Simulation summary

The reaction H2Se(g) → SeH* + H* (dissociative adsorption) at neighbouring atoms of two dimers in one row (bare Ge and bare Ge) on 2×1 reconstruction of the clean Ge(001) surface (2.56 nm² surface cell) was studied in r²SCAN+rVV10 (remark: not checked against measurements), where its adsorption energy before reaction (negative if bound) equals -0.87 eV and its reaction energy (from the separated reactants to the product) equals -1.72 eV. The reaction O-Zr(C5H5)(NMe2)(OH)* + H2O → O-Zr(C5H5)(OH)2* + HNMe2 (co-reactant's ligand exchange; following O-H* + ZrCp(NMe2)3 → O-Zr(C5H5)(NMe2)2* + HNMe2 and then O-Zr(C5H5)(NMe2)2* + H2O → O-Zr(C5H5)(NMe2)(OH)* + HNMe2; the grafted Zr is bonded to one O of the surface) on α-cristobalite SiO2(101) at a hydroxyl coverage of 4.9 nm⁻² (one OH per silanol Si) (1.63 nm² supercell) was studied in HSE06-D3(BJ)//r²SCAN+rVV10 (remark: not checked against measurements), where its adsorption energy before reaction (negative if bound) equals -0.72 eV, its reaction energy (from the separated reactants to the separated products) equals -0.51 eV, its reaction energy (from the separated reactants to the adsorbed products, before desorption) equals -1.25 eV and its desorption energy of the gaseous product equals 0.74 eV. Within rev-vdW-DF2//r²SCAN+rVV10, the etch step F2(g) → F (on the site's neighbour Si) + F (on the site's own Si), with the surface's Si-Si parted (the first reaction of F2 near the Si-Si back bond of (*Si)(*SiF)2SiF) on Si(110), with one F on each top Si atom (1.25 nm² cell) (remark: not checked against measurements) is found to have an adsorption energy before reaction (negative if bound) of -0.10 eV and a reaction energy (from the separated reactants to the product) of -6.49 eV. Within ωB97M-V//r²SCAN+rVV10, the ligand transfer O* + BF3 → O-BF2* + F*, which hands F to a top Al atom (originally bonded to 3 O) on bare α-Al2O3(0001) (1.37 nm² cell) (remark: not checked against measurements) is found to have an adsorption energy before reaction (negative if bound) of -1.74 eV.